Computed values

| formula | method | remark | binding energy of the free neutral atom to the sheet (positive if bound) [eV] |
|---|---|---|---|
| interstitial vanadium inside the layer in free-standing monolayer 2H-MoS2 | rev-vdW-DF2 | the same atoms are lower as another defect; not checked against measurements | 2.04 |
| interstitial H inside the layer in free-standing monolayer 2H-WS2 | rev-vdW-DF2 | the same atoms are lower as another defect; not checked against measurements | 0.52 |
| adatom of O on free-standing monolayer WSe2 (2H) under 2% biaxial compression | rev-vdW-DF2 | the same atoms are lower as another defect; not checked against measurements | 2.68 |